## tetragonal In$_{2}$MoNi$_{12}$V (I4/mmm)
PET-OMat-S (machine-learned potential) results
lowest optical-branch frequency at the BZ center (negative for an imaginary mode): 85.55 cm⁻¹

## Ta2CSeTe (P3m1)
rev-vdW-DF2 results
lowest optical-branch frequency at the BZ center (negative for an imaginary mode): 87.31 cm⁻¹

## TaW2Pt (Fm-3m)
PET-OMat-S (machine-learned potential) results
lowest optical-branch frequency at the BZ center (negative for an imaginary mode): 75.25 cm⁻¹

## paraelectric Bi$_{2}$O$_{9}$PbTa$_{2}$
SevenNet-l3i5 (machine-learned potential) results
lowest optical-branch frequency at the BZ center (negative for an imaginary mode): -77.88 cm⁻¹

## BeHg4Se5 (I-4)
PET-OMat-S (machine-learned potential) results
lowest optical-branch frequency at the BZ center (negative for an imaginary mode): 24.66 cm⁻¹

## trigonal AlAsGaP (P3m1)
GGA-PBEsol results
lowest optical-branch frequency at the BZ center (negative for an imaginary mode): 75.97 cm⁻¹

## tetragonal Cs$_{3}$Cu$_{2}$I (P4/mmm)
DFT-LDA results
lowest optical-branch frequency at the BZ center (negative for an imaginary mode): 21.85 cm⁻¹

## rhombohedral Cd$_{3}$Mg$_{2}$S$_{2}$Te$_{3}$ (R3m)
MACE-MPA-0 (machine-learned potential) results
lowest optical-branch frequency at the BZ center (negative for an imaginary mode): 21.42 cm⁻¹

## BaCuO2 (Cmmm)
SevenNet-l3i5 (machine-learned potential) results
lowest optical-branch frequency at the BZ center (negative for an imaginary mode): 63.71 cm⁻¹

## La3Al15Hf5O37 (Cc)
MACE-MPA-0 (machine-learned potential) results
lowest optical-branch frequency at the BZ center (negative for an imaginary mode): 53.46 cm⁻¹

## Mg2Cd2S3Se (Pmm2)
MACE-MPA-0 (machine-learned potential) results
lowest optical-branch frequency at the BZ center (negative for an imaginary mode): 42.80 cm⁻¹

## cubic O$_{7}$Sc$_{2}$Ti$_{2}$ (Fd$\bar{3}$m)
SevenNet-l3i5 (machine-learned potential) results
lowest optical-branch frequency at the BZ center (negative for an imaginary mode): -153.1 cm⁻¹

## monoclinic AuRhS$_{2}$ (P2/c)
GGA-PBEsol results
lowest optical-branch frequency at the BZ center (negative for an imaginary mode): 57.32 cm⁻¹

## orthorhombic HgSe$_{2}$Te$_{2}$Zn$_{3}$ (Pmm2)
r²SCAN results
lowest optical-branch frequency at the BZ center (negative for an imaginary mode): 22.14 cm⁻¹

## Li4Pb2S5O (Cm)
GGA-PBEsol results
lowest optical-branch frequency at the BZ center (negative for an imaginary mode): 40.57 cm⁻¹

## tetragonal SeSn$_{3}$Te$_{2}$ (I4/mmm)
WC results
lowest optical-branch frequency at the BZ center (negative for an imaginary mode): -35.37 cm⁻¹

## NaLiZnTe2 (P3m1)
GGA-PBEsol results
lowest optical-branch frequency at the BZ center (negative for an imaginary mode): 51.99 cm⁻¹

## tetragonal Pb$_{2}$STe (P4/mmm)
DFT-LDA results
lowest optical-branch frequency at the BZ center (negative for an imaginary mode): -75.64 cm⁻¹

## Cd₆SSeTe₄ (P3m1)
MACE-MPA-0 (machine-learned potential) results
lowest optical-branch frequency at the BZ center (negative for an imaginary mode): 17.97 cm⁻¹

## tetragonal AlBN$_{2}$ (P$\bar{4}$m2), (110) biaxial strain, ε = +3%
GGA-PBEsol results
lowest optical-branch frequency at the BZ center (negative for an imaginary mode): 222.8 cm⁻¹
mean electronic dielectric constant ε$_{∞}$: 4.911
mean long-wavelength refractive index: 2.216

## tetragonal O$_{6}$ScSn$_{2}$Ta (P4/mmm)
MACE-MPA-0 (machine-learned potential) results
lowest optical-branch frequency at the BZ center (negative for an imaginary mode): -194.9 cm⁻¹

## Na2Li2SeTe (P4mm)
SevenNet-0 (machine-learned potential) results
lowest optical-branch frequency at the BZ center (negative for an imaginary mode): 72.76 cm⁻¹

## cubic Ni$_{2}$Sc (Fd$\bar{3}$m), P = 2.5 GPa
r²SCAN results
lowest optical-branch frequency at the BZ center (negative for an imaginary mode): 121.4 cm⁻¹

## tetragonal MnRu$_{2}$Ti (P4/mmm)
GGA-PBEsol results
lowest optical-branch frequency at the BZ center (negative for an imaginary mode): 142.7 cm⁻¹

## monoclinic Be$_{2}$P$_{3}$SbSn$_{2}$ (C2)
GGA-PBEsol results
lowest optical-branch frequency at the BZ center (negative for an imaginary mode): 80.92 cm⁻¹

## rhombohedral Li$_{2}$NaO$_{6}$Rh$_{3}$ (R$\bar{3}$)
MACE-MPA-0+D3(BJ) (machine-learned potential) results
lowest optical-branch frequency at the BZ center (negative for an imaginary mode): 69.06 cm⁻¹

## tetragonal CuIr$_{2}$Zr$_{3}$ (P4/mmm)
SevenNet-0 (machine-learned potential) results
lowest optical-branch frequency at the BZ center (negative for an imaginary mode): 36.29 cm⁻¹

## orthorhombic Ge$_{2}$Hf$_{2}$PdPt (Pmc2$_{1}$)
MACE-MPA-0 (machine-learned potential) results
lowest optical-branch frequency at the BZ center (negative for an imaginary mode): 66.84 cm⁻¹

## Ti3Mo4 (I4/mmm)
MACE-MPA-0 (machine-learned potential) results
lowest optical-branch frequency at the BZ center (negative for an imaginary mode): 61.92 cm⁻¹

## Rh2ZnNiBi8 (I4/mmm)
PET-OMat-S (machine-learned potential) results
lowest optical-branch frequency at the BZ center (negative for an imaginary mode): 28.80 cm⁻¹

## C2N2Se3 (Pnma)
HSE06+D3(BJ) results
lowest optical-branch frequency at the BZ center (negative for an imaginary mode): 29.26 cm⁻¹

## tetragonal AgAl$_{2}$Se$_{4}$ (P$\bar{4}$2m)
GGA-PBEsol results
lowest optical-branch frequency at the BZ center (negative for an imaginary mode): 57.80 cm⁻¹